Calculated properties

At the r²SCAN shifted to the HSE06 gap level, rhombohedral CsSb(PO4)2 (space group R-3) shows a photon energy hν at the 1 per micron onset of direct absorption of 5.56 eV, a computed absorption edge offset above E_g of 0.31 eV, a photon energy hν at the 10 per micron onset of direct absorption of 5.84 eV, an α_direct at λ = 589 nm of 0.00 per μm and an ideal PCE at 0.5 μm absorber thickness (direct transitions only) of 0.0 %.

According to r²SCAN+rVV10 shifted to the HSE06 gap, C4H5N3S (space group P-1) has a photon energy hν at the 1 per micron onset of direct absorption of 5.00 eV, a computed absorption edge offset above E_g of 0.11 eV, a photon energy hν at the 10 per micron onset of direct absorption of 5.18 eV, an α_direct at λ = 589 nm of 0.00 per μm and an ideal PCE at 0.5 μm absorber thickness (direct transitions only) of 0.0 %.